Computed values

cubic GaSb, complex of an interstitial H atom and a missing Sb atom (H_i–v_Sb), charge 0, Cs symmetry, local vibrational mode: the highest of 3, mainly a stretch of Ga-H | RPBE at r²SCAN's lattice | ω_harm (64-site cell, 1 k-point): 1721 1/cm
C (space group Fd-3m), interstitial C next to interstitial C, charge 0, C1 symmetry, local vibrational mode: the highest of 5 found about its light atoms | HSE06 at r²SCAN's lattice (remark: the defect has a further local mode, which wasn't calculated) | harm. freq.: 2017 1/cm